According to r2SCAN+D4, Nd(C$_{4}$H$_{10}$O$_{4}$)Cl$_{3}$·6H$_{2}$O (space group P-1, No. 2) has a formation enthalpy of -1.03 eV per atom.